formula	space group	theory	result
ZnGa	R$\bar{3}$m	r2SCAN+rVV10	E$_f$ 0.07 eV/atom
Li10Zn4O9	P42/nmc	r2SCAN	phonon mean-free-path at a normalised accumulated thermal conductivity of 0.5 at room temperature (Peierls–Boltzmann equation, r²SCAN) 39.7 nm; four-phonon scattering fraction for heat-carrying modes at room temperature from the Boltzmann transport equation with r2SCAN 5 %